Calculations on hexagonal Al3CuNb2 (P6_3/mmc, No. 194) with optB88-vdW yield a density of states within about 0.4 eV of the Fermi level of 0.367 states/eV per atom, a shear modulus (Hill average) of 101.2 GPa, a Young's modulus (Hill average) of 247.1 GPa, an elastic constant C11 of 281.3 GPa, an elastic constant C12 of 67.09 GPa and an elastic constant C13 of 83.51 GPa. With r2SCAN+rVV10, we obtain for a neutral F interstitial in MgNi2O4 (Cmcm) (42-atom cell) a density of states within about 0.4 eV of the Fermi level of 0.229 states/eV per atom, a net spin moment of the cell of 13 μB and a largest spin moment on one atom of 1.185 μB. With HSE06, we obtain for silicon substituting for aluminum (SiAl) in tetragonal Al4CoNi2Pt (I4/mmm, No. 139) (1 in every 16 substituted) a density of states within about 0.4 eV of the Fermi level of 0.172 states/eV per atom, a spin polarisation near the Fermi level of 11.96 %, a net spin moment of the cell of 8.738 μB and a largest spin moment on one atom of 1.632 μB. With AM05, we obtain for boron substituting for arsenic (BAs) in cubic AsCu3S4 (P-43m, No. 215) (1 in every 4 substituted) a density of states within about 0.4 eV of the Fermi level of 0.469 states/eV per atom. With GAM, we obtain for a neutral hydrogen interstitial defect (H(i)) in tetragonal Rh2Ti2Y (I4/mmm, No. 139) (25-atom supercell) a density of states within about 0.4 eV of the Fermi level of 0.925 states/eV per atom. Calculations on cadmium substituting for niobium (CdNb) in hexagonal Nb3Te4 (P6_3/m, No. 176) (1 in every 18 substituted) with HSE06 yield a density of states within about 0.4 eV of the Fermi level of 0.224 states/eV per atom. With HSE06, we obtain for neutral platinum on the lanthanum site (PtLa) (next to 1 La, 12 Pt and 3 Zn) in monoclinic La3Pt8Zn (Cm, No. 8) (36-atom supercell) a density of states within about 0.4 eV of the Fermi level of 0.386 states/eV per atom. Calculations on 1T-silicon ditelluride with LDA (remark: doubtful) yield a density of states within about 0.4 eV of the Fermi level of 0.398 states/eV per atom. Calculations on a neutral Xe interstitial in FeCo2Al4 (I4/mmm) (28-atom cell) with r²SCAN (remark: doubtful) yield a density of states within about 0.4 eV of the Fermi level of 0.418 states/eV per atom, a spin polarisation near the Fermi level of 1.26 %, a net spin moment of the cell of 0.118 μB and a largest spin moment on one atom of 1.496 μB. Calculations on a neutral Ni-on-Fe antisite (next to 3 Co, 4 Fe and 1 Ni) in Fe6CoNi (R-3m) (32-atom cell) with OFR2 yield a density of states within about 0.4 eV of the Fermi level of 0.764 states/eV per atom, a spin polarisation near the Fermi level of -47.42 %, a net spin moment of the cell of 71.02 μB and a largest spin moment on one atom of 2.755 μB. With r2SCAN+SOC, we obtain for a neutral vacancy on the aluminum sublattice (VAl) (next to 1 Ag, 8 Al, 1 Cu and 2 W) in trigonal AgAl8CuW2 (P312, No. 149) (36-atom supercell) a density of states within about 0.4 eV of the Fermi level of 0.485 states/eV per atom. Calculations on zinc substituting for gallium (ZnGa) (site 2 of 3) in orthorhombic Ga6Mn (Cmcm, No. 63) (1 in every 24 substituted) with r²SCAN yield a density of states within about 0.4 eV of the Fermi level of 0.291 states/eV per atom.